We ran r²SCAN+D3(BJ) on ZnCaOS (P6₃mc, No. 186) (+1.5% axial strain in the [112̄0] direction) and found that its V/N is 17.1 Å³/atom.
When PbClI (P3m1, No. 156) (cell parameters taken from CaClI) is calculated with r²SCAN+rVV10, the mean nearest-neighbor separation is 2.985 Å and the average distance from the Pb site to its 6 nearest neighbors is 3.034 Å.
We ran r2SCAN on Zn₃SnSe₃Te (P3m1, No. 156) and found that its computed energy gap is 0.63 eV.
We ran PBEsol on WMoSc₂Mg₂O₈ (C2/m, No. 12) (+1.5% axial strain in the [010] direction) (remark: not the ground state) and found that its V/N is 11.4 Å³/atom.
When NaK₃Rb₂O₂Te (Pmm2, No. 25) is calculated with r2SCAN (remark: doubtful), the static k value is 7.0.
We ran PET-OMAD-S (machine-learned potential) on V₃Li₂NaO₆ (Cm, No. 8) (cell parameters taken from NaLi₂Nb₃O₆) and found that its lowest zone-center optical phonon frequency (negative if imaginary) is 158.3 cm^-1.
We ran PBEsol on AlZr₂N (R3̄m, No. 166) and found that its bulk elastic modulus is 147 GPa.
When chalcopyrite CdGeP₂ is calculated with r2SCAN, the bulk elastic modulus is 74 GPa.